Simulation summary

Calculations on the initial uptake of HfCl4 after the inhibitor aniline (100 Pa; a full layer wherever it stays) on clean platinum (111) versus OH-terminated amorphous SiO2 (4.1 OH/nm²) (precursor pressure of 10 Pa) with transition-state theory on optB88-vdW//r²SCAN+rVV10 (no better than guessing on published processes) (remark: r2SCAN+rVV10 missed its lab check on sticking probabilities; first steps on ideal surfaces, not a film's selectivity; one patch of a glass that a learned potential made; the limits are for a further step that takes 1 s or no time; the slab has a lower form; this approach missed its lab check on selectivity) yield a lower limit of log10 of the uptake-rate ratio Pt(111)/SiO2 at 250 °C of -3.1, a lower limit of log10 of the uptake-rate ratio Pt(111)/SiO2 at 350 °C of -5.1, an upper bound for the uptake rate on Pt(111) relative to that on SiO2, as log10, at 250 °C of 0.0 and an upper bound for the uptake rate on Pt(111) relative to that on SiO2, as log10, at 350 °C of 0.1.